formula  space group  system  method  remark  result  observed
Co2 Nb3 Rh1  Cm  at 6 GPa  DFT (PBEsol)  -  density of states within about 0.4 eV of the Fermi energy 1.044 states/eV per atom  -
Bi1 O2 Se1 Y1  Cmcm  +2.4% biaxial strain in the (100) plane  hybrid DFT (HSE06)  -  theoretical band gap 2.13 eV  -
Hf2 La1 Na1 O6  R3  -  DFT (PBEsol)  -  volume per atom 13.1 Å3/atom  -
C₃H₆N₁₀O₃  P1  at 2 GPa  mBEEF  doubtful  CBM effective mass 5.24 m0  -
tetramanganese nitride (Mn₄N)  Pm3̄m  -0.8% uniaxial strain along [111]  DFT (PBEsol)  doubtful  density of states within about 0.2 eV of the Fermi energy 0.957 states/eV per atom; near-E_F spin polarization 59.21 %; largest local magnetic moment (spin contribution) 3.032 μB; strain energy 0.735 meV atom⁻¹; stress along the uniaxial loading direction (positive for tension) -2.878 GPa  unstrained Mn4N (Pm-3m): ordered moment = 0.9 μB (for Mn, face-centre site)
ScZr2In3  Cmmm  -  DFT (PBEsol)  -  volume per atom 21.3 Å3/atom  -
Ag2 Li1 Mg3  P4/mmm  -  DFT (PBEsol)  -  lowest zone-center optical phonon frequency (negative if imaginary) 79.79 cm⁻¹; reflectance at 589 nm 66.09 %; real part of the complex refractive index at 589 nm 2.344; optical extinction coefficient at a wavelength of 589 nm 4.058; real part of the complex refractive index at 193 nm 0.479; optical extinction coefficient at a wavelength of 193 nm 1.236  -
Al3 S1 Se2  P3m1  -  rev-vdW-DF2  without LO-TO splitting  top zone-centre optical mode 467 cm⁻¹  -
Ni2Se  Cmcm  -1% uniaxial strain along [001]  rVV10  -  density of states within about 0.2 eV of the Fermi energy 1.203 states/eV per atom; strain energy 0.402 meV atom⁻¹; stress along the uniaxial loading direction (positive for tension) -0.874 GPa  -
Hf1 N2 O1 Ti1  I4mm  -  DFT (r2SCAN)  -  bulk modulus B_0 173 GPa  -
In1 N6 Sc5  P4/mmm  -3% biaxial strain in the (001) plane  DFT (r2SCAN)  -  theoretical band gap 0.47 eV  -
C1 Cu1 N1 O1  P6₃mc  -  DFT (PBEsol)  -  theoretical E_g (direct) 1.384 eV  -